Calculated properties

Au at the coincidence interface of Mo(110) with bcc Ta(110), one solute atom per 0.63 nm², matched at 9:8 surface cells, rotated by 19.5°, Ta strained by 1.1% and 1.1% / DFT-r2SCAN (remark: not checked against measurements; an idealized interface, with no sites tried inside the Ta; an atom of the conductor has entered the other material) / min E_seg vs. substitutional solute in bulk Mo (E_seg < 0: segregation favored): -1.01 eV